Simulation summary

Within transition-state theory on rev-vdW-DF2//r²SCAN+rVV10, the reaction Hf(NEtMe)4 → HfC12H32N4(H)* (in which the surface's O-H bond parts, with what it took from the surface in brackets; Hf(NEtMe)4 = tetrakis(ethylmethylamido)hafnium) at a full inhibitor layer of aniline (bound by aniline + OH* → C6H6N* + H2O; 4.2 per nm²), less one molecule per cell, on a-HfO₂ (6.7 OH/nm²) (in-plane cell area 1.19 nm², pressure of the gas 10 Pa) (remark: not checked against measurements; crowded by its periodic images; one patch of a glass that a learned potential made; the product can fall back, so it assumes a further step that takes 1 s; with estimated vibrations) is found to have a log10 of the net rate per site in s⁻¹, ignoring competing reactions (150 °C) of -8.3, a log10 of the net rate per site in s⁻¹, ignoring competing reactions (250 °C) of -10.3 and a log10 of the net rate per site in s⁻¹, ignoring competing reactions (350 °C) of -11.6.